Simulation summary

low quartz (SiO₂), missing O atom adjacent to substitutional Mg on the Si site, charge 0, atom: Mg with 3 O at 1.82 to 1.84 Å, part of the defect | r²SCAN ΔSCF (remark: such values missed their lab check, which had only other elements; the frozen core may make Mg's shifts 10 to 20% too large) | final-state contribution to the Mg 2p core-level shift relative to Mg on the Si site in charge state -2: 0.17 eV